DFT results

AuZn(110)/InGaP2(112) [zincblende (110)] interface by r2SCAN+rVV10 → minimum interfacial distance 2.36 Å, interface dipole Δ 0.00 eV